LDA run on polar orthorhombic (Pca21) Hf0.5Zr0.5O2 with Ti on 6.25% of the cation sites, (111) film at +1% biaxial strain, one quasi-random Hf15Zr15Ti2O64 cell, single domain, axis 1 the long one and 3 along the polarization as counted from fluorite (remark: not checked against measurements) finished: piezoelectric strain coefficient d33,f of a clamped thin film, normal to the film plane = -0.87 pm/V
r2SCAN+SOC + Boltzmann transport with a constant relaxation time run on hexagonal B5Cu3Pt9 (space group No. 189), crystal structure from r2SCAN (remark: the same calculation in r2SCAN missed its lab check on Hall coefficients for a constant mean free path; the mean Hall coefficient's sign depends on the scattering that is assumed; so anisotropic that a polycrystal's value can lie far from the mean) finished: 295 K ordinary Hall coeff. (low field, B along a, − for electrons, + for holes) = 0.222 ×10⁻¹⁰ m³/C, RH (ordinary, B → 0, B ∥ c, T = 295 K, negative if electron-like) = 6.57 ×10⁻¹⁰ m³/C, 295 K ordinary Hall coeff. (low field, avg. over directions, − for electrons, + for holes) = 2.34 ×10⁻¹⁰ m³/C
r2SCAN+rVV10 run on La2Si2O7 (amorphous), reaction La-O + H2O → La-OH + H-O of one molecule with one La-O bond, at one 2.64 Å bond picked as typical, with the attacked La bonded to 8 O, and the leaving O to 1 Si and 3 La at angles of 94°, 98° and 113° to the bond, with the molecule beside it, before it reacts (remark: a learned potential made the glass; other bonds change too) finished: QTAIM charge of the attacked La center = 2.23 e, leaving O Bader charge = -1.55 e, Bader charge of the molecule-derived O = -1.35 e, atoms-in-molecules (AIM) net charge of the transferred hydrogen = 0.64 e
r2SCAN+rVV10 run on FNO adsorbed on bare Cu(111), coverage 1.14 per nm², reacted: split into F (on Cu) and NO (on Cu), 1 F-N bond opened finished: E_ads,nl (nonlocal dispersion part of the adsorption energy) = -0.23 eV
PBE0-D3(BJ)/SMD//B3LYP-D4 run on the aqueous cleavage of the Zn-O bond of Zn(OH)(H2O)2-OGa(OH)2(H2O) (a cluster model of an oxide of In, Ga, Zn or Sn, such as IGZO or ITO) by H2O2 (keeping its O-O bond), 3 further explicit waters, etchant at 1 mol/L, an alternative to the lowest path found, a path on which the metal first binds the new group (remark: this method missed its lab check; the metal has fewer neighbors than in many solids, so may react far more easily than its film; the metal may hold too few waters; ωB97M-V's barriers on metals are below measured ones; forms with a further bridge, which can be much lower, were left out) finished: Δ‡G at 25 °C (greatest increase from the reactants or any preceding local minimum) = 17.6 kJ/mol
r2SCAN-D4//ωB97X-D3(BJ) run on SnH2⁻ formation by DEA to SnH2·THF with loss of THF in the gas phase, thf: tetrahydrofuran (remark: not checked against measurements) finished: thermodynamic energy threshold E_thr at 0 K = -0.59 eV
r2SCAN run on a-Ga-Zn-O (cation ratio Ga:Zn = 5:1), Ga atom (bonded to 5 O; 3.11 Å from the defect) at interstitial H (charge -1; as a hydroxyl; nearest metals Ga at 2.3 Å, Zn at 2.8 Å, Ga at 3.0 Å, Ga at 3.1 Å and Ga at 3.1 Å) (remark: such values missed their lab check; a learned potential made the glass; metals trap two of the electrons, and in HSE06 such forms are almost never as stable as charge +1; the sign means little, as η is near 1) finished: ⁷¹Ga quadrupolar coupling constant C_Q = 13.7 MHz, quadrupolar asymmetry = 0.94
rev-vdW-DF2 run on Mo/Si-terminated tetragonal MoSi2(110) with one Si atom 4.5 Å below the surface replaced by Al finished: vertical position of Al above the clean surface's outermost atoms = -4.54 Å, Al displacement from the ideal lattice site = 0.03 Å, r(Al–nearest Si) = 2.60 Å, r(Al–nearest Mo) = 2.65 Å, Al Bader charge = 1.69 e, max. host atom displacement = 0.06 Å
HSE06 on r2SCAN geometries run on amorphous In-Ga-Zn oxide (In:Ga:Zn = 2:1:1), Zn atom (neighbours O at 1.93, 1.96, 2.02 and 2.19 Å; nearest metal In at 2.96 Å; 2.16 Å from the defect) at an O vacancy (charge +1; the missing O was bonded to 3 In and 1 Zn; nearest metals In at 2.1 Å, Zn at 2.2 Å, In at 2.2 Å, In at 2.6 Å and Ga at 3.3 Å) (remark: a learned potential made the glass; it may ionize in a larger cell; this form is never the stable one in HSE06) finished: atomic s spin population ρs in the PAW sphere = 0.009 electrons, p spin population ρp inside the atom's PAW sphere = 0.005 electrons, on-site d spin population (PAW sphere) = 0.003 electrons
r2SCAN run on amorphous multicomponent oxide with In, Ga and Zn cations in a mole ratio of 4:2:3, In atom (bonded to 6 O; 2.55 Å from the defect) at an O vacancy holding one H (charge +1; as H on metal; the missing O was bonded to 2 In and 2 Zn; nearest metals Zn at 1.8 Å, Zn at 1.9 Å, In at 2.0 Å, In at 2.6 Å and In at 3.7 Å) (remark: such values missed their lab check, which had only other elements; a learned potential made the glass) finished: C_Q(¹¹⁵In) = -226 MHz, quadrupolar asymmetry = 0.60
ωB97M-V//ωB97X-D3(BJ) run on pre-reactive complex for the silylation reaction CuCl + SiHCl3 → Cu(SiCl3) + HCl in the gas phase, S = 0 (remark: not checked against measurements) finished: ΔH(298 K) relative to separated reactants = -74.0 kJ/mol
HSE06-D3(BJ)//r2SCAN+rVV10 run on clean Si(001)-2×1, reaction Si3H8(g) → SiH(SiH3)2* + H* (dissociative adsorption; SiH(SiH3)2 goes to the Ge atom and H to the Si atom) at neighbouring atoms of two dimers in one row (bare Si and bare Ge), 2.36 nm² cell (remark: r2SCAN+rVV10 missed its lab check on barriers; a state with two lone dangling bonds may have a lower, spin-polarized form) finished: ΔE‡ (from the adsorbed state) = 0.57 eV, ΔETS with reactants at infinite separation as reference = -0.45 eV, activation energy for the back reaction = 1.88 eV, energetic span of the reaction path (largest rise from any state to a later one) = 0.57 eV
PBEsol run on cubic AlCo (space group No. 221), random distribution of cobalt vacancies, 11.8 defects per 100 lattice sites, i.e. 24% of the Co sublattice finished: crystal density = 5.41 g/cc, ΔV/V0 vs. the defect-free crystal with equal site count (uncertainty ≥ 0.5 percentage points) = -1.5 %
ωB97M-V/SMD//B3LYP-D4 run on the transition state in the aqueous oxidation of the Ge-H bond of GeH(GeH3)2-H (a cluster model of germanium) by HOCl, 3 further explicit waters, etchant at 1 mol/L, one-step oxidation; at this point: Ge-O forms, H-O forms, Ge-H breaks and O-Cl breaks finished: bond order (Wiberg) of the Ge–H linkage to the departing fragment = 0.67, IAO charge on the central Ge atom = 0.17 e, IAO partial charge of the leaving hydrogen atom = 0.03 e, Wiberg bond index of the forming Ge–O bond = 0.10
optB88-vdW//rev-vdW-DF2 run on the reaction RhCl(PF3)* → RhCl* + PF3* on Rh(111) precovered with 6.0 N per nm², 1.01 nm² cell (remark: the same calculation in rev-vdW-DF2 missed its lab check on clean surfaces' barriers; the layer has a lower arrangement that the search missed) finished: activation energy from the adsorbed reactant = 1.17 eV, difference in gas-referenced transition-state energy between the covered and clean surfaces (covered − clean) = 1.03 eV
ωB97M-V/C-PCM//B3LYP-D4 run on aqueous-phase Si–O bond scission in the SiO2 model cluster Si(OSiH3)2(OH)-OSiH3 by H2O with the assistance of ethylenediamine (EDA), 1 M etchant, 3 more waters treated explicitly, associative channel (remark: this method missed its lab check) finished: Gibbs free energy of the reactant complex relative to the separated reactants at 25 °C = 9.5 kJ/mol, relative Gibbs energy of TS1 (Si-O bond forming and H transfer, 25 °C, separated reactants taken as zero) = 52.6 kJ/mol, G_rel of the 1st intermediate (adduct, T = 25 °C, referenced to separated reactants) = 36.3 kJ/mol, Gibbs free energy of the second intermediate (adduct) relative to the separated reactants at 25 °C = 12.7 kJ/mol, G_rel of the 3rd TS (Si-O bond-breaking step, T = 25 °C, zero at isolated reactants) = 46.7 kJ/mol, relative free energy of the product complex (PC) at 25 °C, with the sum of the isolated reactants set to zero = 8.2 kJ/mol
r2SCAN run on Σ17 [001] symmetric tilt grain boundary on the (410) plane of diamond-type Si (remark: not checked against measurements) finished: σGB (grain boundary energy) = 0.677 J/m², BFV (boundary free volume per unit area) = 0.08 Å
PBE0-D3(BJ) on r2SCAN+rVV10 geometries run on amorphous Si3N4, reaction Si-N + NH3 → Si-NH2 + H-N of one molecule with one Si-N bond, at one 1.74 Å bond picked as typical, with the attacked Si bonded to 4 N, and the leaving N to 3 Si at angles of 118° and 124° to the bond (remark: a learned potential made the glass; the attacked bond doesn't fully break) finished: calculated Eg(Γ) of the product cell = 4.56 eV
r2SCAN+rVV10 run on one Re atom on free-standing pristine monolayer 1H-WSe2, at its deepest site (remark: a lower state that displaces an atom of the sheet isn't counted) finished: atom-to-midplane distance of the sheet = 0.00 Å, Bader charge on the Re atom = 0.44 e, local magnetic moment on the Re atom from Hirshfeld partitioning = 0.56 Bohr magnetons, total magnetization = 1 Bohr magnetons, distance of closest approach between Re and Se atoms = 2.46 Å, distance of closest approach between Re and W atoms = 2.49 Å
DD-r2SCAN run on 4H-SiC (space group P63mc), Te migration by the vacancy mechanism, path: the lowest for long-range travel within one plane, on Si's site, paired with a vacancy of Si, charge +1 (remark: not checked against measurements) finished: activation energy for migration = 5.81 eV
r2SCAN run on cubic CoSi2 (space group No. 225), fluorite structure, uniaxial tension along [111], all other stress components relaxed (remark: the structure may change to another form before the highest stress; past the first instability in r2SCAN) finished: true stress in tension at 25% strain = 34.7 GPa, true stress in tension at 27.5% strain = 36.5 GPa, true stress in tension at 30% strain = 37.9 GPa, true stress in tension at 32.5% strain = 38.6 GPa, true stress in tension at 35% strain = 38.2 GPa, true stress in tension at 37.5% strain = 36.3 GPa
transition-state theory on ωB97M-V//r2SCAN+rVV10 run on amorphous SiO2 with a methylated surface, used as a model of SiOCH, having 2.8 Si-CH3 and 1.4 OH per square nanometer, reaction OH* + ethanedithiol → C2H5S2* + H2O (ethanedithiol = 1,2-ethanedithiol), A = 1.45 nm², P = 10 Pa (remark: r2SCAN+rVV10 missed its lab check on sticking probabilities; a lower path may exist; one patch of a glass that a learned potential made; the slab may have a lower form; with estimated vibrations) finished: Arrhenius activation energy at 250 °C, relative to the adsorbed state = 1.84 eV, log10 of the forward rate constant from the adsorbed state (s⁻¹) at 250 °C = -5.9, log10 kr (reverse reaction, kr in s⁻¹) at 250 °C = 2.5, log10 of the reactive sticking probability at 250 °C = -15.5
HSE06 run on zinc-blende GaP (space group No. 216), P-site Ge (Ge_P), lowest formation energy configuration for each q (remark: not checked against measurements) finished: thermodynamic transition level ε(0/-1) relative to the valence band maximum at a hydrostatic volumetric strain of -1.5% = 0.256 eV, thermodynamic transition level ε(0/-1) relative to the valence band maximum at a hydrostatic volumetric strain of +1.5% = 0.267 eV, charge transition level ε(0/-1) relative to the VBM at -2% biaxial strain in the (001) plane, most favorable defect orientation = 0.240 eV, charge transition level ε(0/-1) relative to the VBM at +2% biaxial strain in the (001) plane, most favorable defect orientation = 0.189 eV, Fermi level above EV at which the stable charge state changes between 0 and -1, for the lowest-energy defect orientation at -1% strain under uniaxial stress along [110] = 0.240 eV, Fermi level above EV at which the stable charge state changes between 0 and -1, for the lowest-energy defect orientation at +1% strain under uniaxial stress along [110] = 0.249 eV
r2SCAN run on cubic NZr (space group No. 225), suspended 0.81 nm diameter [110]-oriented nanowire, 14-atom Zr7N7 repeat unit, axial transport at 300 K (remark: not checked against measurements; magnetic here, unlike the bulk, perhaps spuriously; a lower magnetic state may have been missed) finished: ballistic conductance = 1.92 G₀, area-specific ballistic conductance G_bal/A = 0.287 ×10¹⁵ S/m², ballistic conductance per unit area relative to bulk = 0.254, electrical conductivity normalized to the bulk value for the same constant relaxation time = 0.103, G↑/(G↑ + G↓) in the ballistic limit (↑ = majority spin) = 49 %